First-principles data

According to HSE06, tetragonal MoCu<sub>2</sub> [I4/mmm] (remark: doubtful: it includes the strain energy of another functional's geometry) has a formation enthalpy of 0.3 eV/atom.